Calculated properties

Task: estimate the strained cells' stresses (r²SCAN+rVV10) result for Cs2LiBiBr6 (P-3m1) (temperature: 300, bands: hse06, carriers: holes, doping: 19).
Answer: longitudinal modulus, as AMSET was given it 23 GPa

Task: estimate the strained cells' stresses (r²SCAN) result for LaRuH5 (Immm).
Answer: longitudinal modulus, as AMSET was given it 148 GPa

Q: What does strained cells' stresses (r²SCAN+rVV10) give for I2Mg2Po (R-3m) (temperature: 300, bands: hse06, carriers: holes, doping: 19)?
A: The longitudinal modulus, as AMSET was given it is 41 GPa.

Task: estimate the strained cells' stresses (r²SCAN) result for KS2Sb (C2/c) (temperature: 300, bands: hse06, carriers: holes, doping: 19).
Answer: longitudinal modulus, as AMSET was given it 31 GPa

Task: estimate the strained cells' stresses (r²SCAN+rVV10) result for HgTe4Zn3 (I-42m) (temperature: 300, bands: hse06, carriers: electrons, doping: 19).
Answer: longitudinal modulus, as AMSET was given it 79 GPa

Q: What does strained cells' stresses (r²SCAN+rVV10) give for S2ScTl (R-3m) (temperature: 600, bands: hse06, carriers: electrons, doping: 19)?
A: The longitudinal modulus, as AMSET was given it is 105 GPa.

Task: estimate the strained cells' stresses (r²SCAN) result for AlBa2NbO6 (Fm-3m) (temperature: 600, bands: hse06, carriers: electrons, doping: 21).
Answer: longitudinal modulus, as AMSET was given it 315 GPa